DFT results

We ran r²SCAN on the (110) surface of SnTe3 [P4/mmm] (18.9 Å film) and found that its mean nearest-neighbour (NN) spacing is 3.016 angstrom, its vertical distance between the film's topmost and bottommost nuclei is 15.98 angstrom and its min. internuclear distance is 2.974 angstrom.

We ran r²SCAN on the (010) surface of CuInGa3 [P21/m] (3.9 Å film) and found that its mean nearest-neighbour (NN) spacing is 2.553 angstrom, its vertical distance between the film's topmost and bottommost nuclei is 3.481 angstrom and its min. internuclear distance is 2.457 angstrom.

When the (100) surface of NaCd2InS4 [I-42m] (15.1 Å film) is calculated with HSE, the mean nearest-neighbour (NN) spacing is 2.489 angstrom, the vertical distance between the film's topmost and bottommost nuclei is 15.07 angstrom and the min. internuclear distance is 2.389 angstrom.

We ran GGA-PBEsol on a (110) film of MgRuGa (about 14 Å thick, with Al for the outermost Ga) and found that its mean nearest-neighbour (NN) spacing is 2.572 angstrom, its distance between the outermost atomic planes is 11.47 angstrom and its d$_{NN}$ between a substituted site and the rest of the film is 2.514 angstrom.

We ran r²SCAN on the (110) surface of Nb2CN [Cmc21] (12.4 Å film) and found that its mean nearest-neighbour (NN) spacing is 2.171 angstrom, its vertical distance between the film's topmost and bottommost nuclei is 11.26 angstrom and its min. internuclear distance is 2.060 angstrom.

We ran r²SCAN on the VCr (010) surface [Cmmm] (d$_{slab}$ = 10.4 Å) and found that its mean nearest-neighbour (NN) spacing is 2.455 angstrom, its vertical distance between the film's topmost and bottommost nuclei is 8.414 angstrom and its min. internuclear distance is 2.437 angstrom.

When the Ba$_2$LaAg$_6$ (10$\bar{1}$0) surface [P6/mmm] (d$_{slab}$ = 14.4 Å) is calculated with r²SCAN, the mean nearest-neighbour (NN) spacing is 2.954 angstrom, the vertical distance between the film's topmost and bottommost nuclei is 11.94 angstrom and the min. internuclear distance is 2.687 angstrom.

When the Pt$_3$Pd$_2$Ga (010) surface [C2/m] (d$_{slab}$ = 4.2 Å) is calculated with r²SCAN, the mean nearest-neighbour (NN) spacing is 2.618 angstrom, the vertical distance between the film's topmost and bottommost nuclei is 2.921 angstrom and the min. internuclear distance is 2.563 angstrom.

When the Cr$_5$Co (100) surface [Cmmm] (d$_{slab}$ = 4.0 Å) is calculated with GGA-PBEsol (remark: doubtful), the mean nearest-neighbour (NN) spacing is 2.306 angstrom, the vertical distance between the film's topmost and bottommost nuclei is 1.999 angstrom and the min. internuclear distance is 2.271 angstrom.

When a (001) film of LaAlGe2 (about 7 Å thick (on the ordered crystal's own axes), with Sn for the outermost Al) is calculated with GGA-PBEsol, the mean nearest-neighbour (NN) spacing is 2.678 angstrom, the distance between the outermost atomic planes is 6.357 angstrom and the d$_{NN}$ between a substituted site and the rest of the film is 2.659 angstrom.

We ran GGA-PBEsol on a (100)-oriented film of YRh$_2$Ga$_2$ (~8 Å thick, indexed on the ordered crystal's axes, outermost Ga replaced by Zn) and found that its mean nearest-neighbour (NN) spacing is 2.533 angstrom, its distance between the outermost atomic planes is 7.097 angstrom and its d$_{NN}$ between a substituted site and the rest of the film is 2.478 angstrom.

We ran r²SCAN on the PdTe$_5$ (100) surface [P2/m] (d$_{slab}$ = 5.1 Å) and found that its mean nearest-neighbour (NN) spacing is 2.793 angstrom, its vertical distance between the film's topmost and bottommost nuclei is 2.913 angstrom and its min. internuclear distance is 2.723 angstrom.

We ran r²SCAN on the MoGaO$_3$ (110) surface [C2/c] (d$_{slab}$ = 13.4 Å) (remark: not the ground state) and found that its mean nearest-neighbour (NN) spacing is 1.867 angstrom, its vertical distance between the film's topmost and bottommost nuclei is 12.61 angstrom and its min. internuclear distance is 1.786 angstrom.

We ran r²SCAN on the ordered InP$_{0.8}$As$_{0.2}$ (100) surface [I$\bar{4}$] (d$_{slab}$ = 14.0 Å) and found that its mean nearest-neighbour (NN) spacing is 2.530 angstrom, its vertical distance between the film's topmost and bottommost nuclei is 13.50 angstrom and its min. internuclear distance is 2.233 angstrom.

We ran GGA-PBEsol on the (100) surface of Pd2Ni [C2/m] (9.8 Å film) and found that its mean nearest-neighbour (NN) spacing is 2.490 angstrom, its vertical distance between the film's topmost and bottommost nuclei is 9.046 angstrom and its min. internuclear distance is 2.417 angstrom.

We ran r²SCAN on the CaY$_3$Zr$_2$N$_6$ (100) surface [C2/m] (d$_{slab}$ = 21.3 Å) and found that its mean nearest-neighbour (NN) spacing is 2.295 angstrom, its vertical distance between the film's topmost and bottommost nuclei is 19.11 angstrom and its min. internuclear distance is 2.057 angstrom.

When the MoMnAs (110) surface [F$\bar{4}$3m] (d$_{slab}$ = 9.9 Å) is calculated with r²SCAN (remark: doubtful), the mean nearest-neighbour (NN) spacing is 2.409 angstrom, the vertical distance between the film's topmost and bottommost nuclei is 8.192 angstrom and the min. internuclear distance is 2.318 angstrom.

When the Sc$_3$AuAl$_2$ (110) surface [P4/mmm] (d$_{slab}$ = 7.2 Å) is calculated with r²SCAN, the mean nearest-neighbour (NN) spacing is 2.864 angstrom, the vertical distance between the film's topmost and bottommost nuclei is 5.087 angstrom and the min. internuclear distance is 2.754 angstrom.

When the In$_2$GaAsSb$_2$ (100) surface [I$\bar{4}$m2] (d$_{slab}$ = 8.8 Å) is calculated with r²SCAN, the mean nearest-neighbour (NN) spacing is 2.650 angstrom, the vertical distance between the film's topmost and bottommost nuclei is 7.283 angstrom and the min. internuclear distance is 2.607 angstrom.

When an ultrathin sheet of rhombohedral chromium(III) chloride (2 layers thick) is calculated with r2SCAN+rVV10, the mean nearest-neighbour (NN) spacing is 2.344 angstrom, the distance between the outermost atomic planes is 8.440 angstrom and the mean interlayer d-spacing is 5.768 angstrom.

When an ultrathin sheet of WMo$_2$S$_3$Te$_3$ [Cm] (layer number N = 1) is calculated with r2SCAN+D3(BJ), the mean nearest-neighbour (NN) spacing is 2.515 angstrom, the distance between the outermost atomic planes is 3.368 angstrom, the length of lattice vector a is 3.350 angstrom and the lattice parameter b is 17.41 angstrom.

We ran GGA-PBEsol on a (001)-oriented film of MnNi$_2$ (film thickness ~11 Å, {100}-oriented with respect to the parent cubic axes, Fe in place of the outermost Mn) and found that its mean nearest-neighbour (NN) spacing is 2.438 angstrom, its distance between the outermost atomic planes is 8.862 angstrom and its d$_{NN}$ between a substituted site and the rest of the film is 2.443 angstrom.

We ran r²SCAN on the (100) surface of orthorhombic CrRuO4 [Cmmm] (slab thickness = 12.6 Å) (remark: doubtful) and found that its mean nearest-neighbour (NN) spacing is 1.886 angstrom, its vertical distance between the film's topmost and bottommost nuclei is 12.08 angstrom and its min. internuclear distance is 1.812 angstrom.

We ran r²SCAN on the V$_2$Ru$_2$Ga (110) surface [Cmcm] (d$_{slab}$ = 8.9 Å) and found that its mean nearest-neighbour (NN) spacing is 2.441 angstrom, its vertical distance between the film's topmost and bottommost nuclei is 8.294 angstrom and its min. internuclear distance is 2.265 angstrom.

When the Y$_2$Ni$_3$B$_6$ (010) surface [Cmmm] (d$_{slab}$ = 4.3 Å) is calculated with r²SCAN, the mean nearest-neighbour (NN) spacing is 1.941 angstrom, the vertical distance between the film's topmost and bottommost nuclei is 3.601 angstrom and the min. internuclear distance is 1.618 angstrom.

When the Zr$_3$RhPd$_2$Al$_3$ (10$\bar{1}$0) surface [P$\bar{6}$2m] (d$_{slab}$ = 12.4 Å) is calculated with r²SCAN, the mean nearest-neighbour (NN) spacing is 2.626 angstrom, the vertical distance between the film's topmost and bottommost nuclei is 10.63 angstrom and the min. internuclear distance is 2.526 angstrom.

When the Ti$_4$WRu$_3$ (110) surface [P4/mmm] (d$_{slab}$ = 8.6 Å) is calculated with r²SCAN, the mean nearest-neighbour (NN) spacing is 2.595 angstrom, the vertical distance between the film's topmost and bottommost nuclei is 6.530 angstrom and the min. internuclear distance is 2.518 angstrom.

We ran GGA-PBEsol on the NaNdSe$_2$ (11$\bar{2}$0) surface [R$\bar{3}$m] (d$_{slab}$ = 6.3 Å) and found that its mean nearest-neighbour (NN) spacing is 2.843 angstrom, its vertical distance between the film's topmost and bottommost nuclei is 4.208 angstrom and its min. internuclear distance is 2.795 angstrom.

When the ZrTi$_5$C$_6$ (010) surface [C2/m] (d$_{slab}$ = 13.9 Å) is calculated with r²SCAN, the mean nearest-neighbour (NN) spacing is 2.127 angstrom, the vertical distance between the film's topmost and bottommost nuclei is 12.49 angstrom and the min. internuclear distance is 2.043 angstrom.

We ran GGA-PBEsol on the Y$_2$FeGa$_6$ (111) surface [Fm$\bar{3}$m] (d$_{slab}$ = 4.9 Å) and found that its mean nearest-neighbour (NN) spacing is 2.576 angstrom, its vertical distance between the film's topmost and bottommost nuclei is 2.852 angstrom and its min. internuclear distance is 2.444 angstrom.

We ran r²SCAN on the RuBiSb (010) surface [P2$_1$/c] (d$_{slab}$ = 6.8 Å) and found that its mean nearest-neighbour (NN) spacing is 2.611 angstrom, its vertical distance between the film's topmost and bottommost nuclei is 5.479 angstrom and its min. internuclear distance is 2.535 angstrom.

When the FeCo$_3$Ni$_8$ (10$\bar{1}$0) surface [P$\bar{3}$1m] (d$_{slab}$ = 3.7 Å) is calculated with GGA-PBEsol, the mean nearest-neighbour (NN) spacing is 2.334 angstrom, the vertical distance between the film's topmost and bottommost nuclei is 2.323 angstrom and the min. internuclear distance is 2.227 angstrom.